Formula	Symmetry	Case	Method	Result
zinc-blende InP	F-43m, no. 216	-2% biaxial strain in the (110) plane	CHGNet 0.3.0 (machine-learned potential)	softest optical mode frequency at q = 0 (negative if unstable) 184.7 1/cm
Zn2MoO5	C2	at 6 GPa	PBEsol	softest optical mode frequency at q = 0 (negative if unstable) 111.1 1/cm
wurtzite CdTe	P63mc	-	LDA	softest optical mode frequency at q = 0 (negative if unstable) 27.29 1/cm
Li2AlGaI8	C2, no. 5	+1.5% uniaxial strain along [001]	PBEsol	softest optical mode frequency at q = 0 (negative if unstable) 21.36 1/cm; ε∞ (isotropic average) 3.768; mean long-wavelength refractive index 1.941
TiCoCu	Cmcm	-	r2SCAN	softest optical mode frequency at q = 0 (negative if unstable) 89.19 1/cm
Rb2TiCl4Br2	I4/mmm, no. 139	+2.4% biaxial strain in the (001) plane	PBEsol	softest optical mode frequency at q = 0 (negative if unstable) 17.93 1/cm
YZrAl4	F-43m, no. 216	-	SOGGA11	softest optical mode frequency at q = 0 (negative if unstable) 132.1 1/cm
Y2CuZn	P4/mmm, no. 123	-	PBEsol	softest optical mode frequency at q = 0 (negative if unstable) 98.81 1/cm
KTlI2	R3m, no. 160	+4.5% uniaxial strain along [11-20], other dimensions held	PET-OMat-S (machine-learned potential)	softest optical mode frequency at q = 0 (negative if unstable) 26.91 1/cm
SnZn4Se5	Imm2, no. 44	-0.5% biaxial strain in the (001) plane	r2SCAN	softest optical mode frequency at q = 0 (negative if unstable) 20.61 1/cm; ε∞ (isotropic average) 7.398; mean long-wavelength refractive index 2.720
AgCu5	P4/mmm, no. 123	-0.75% uniaxial strain along [110]	EAM (force field)	softest optical mode frequency at q = 0 (negative if unstable) 76.16 1/cm
CdCuOS	P4/nmm	+1.5% biaxial strain in the (100) plane	r2SCAN	softest optical mode frequency at q = 0 (negative if unstable) 22.23 1/cm